Calculated properties

Calculations on a sheet of Sc3Sb5Te12 with PET-OMAD-S (machine-learned potential) (remark: doubtful: the cell and its end members may not have kept one structure) yield an E_mix (reference: Sc2Te3 and Sb2Te3 sheets of the same type) of -2.081 meV/atom.